DFT results

At the r²SCAN level, a (100)-oriented SrCuMnGe₂ surface (space group I4̄m2) (8.4 Å thick layer) shows a vacuum work function of 3.82 eV.